Compound; Space group; System; Theory; Electron effective mass [electron masses]
Al3As2Sb; I-4m2; +1.5% uniaxial strain along [001]; r2SCAN; 0.33
orthorhombic Ba2O6SnTi; #25; external pressure of 6 GPa; PBE; 0.36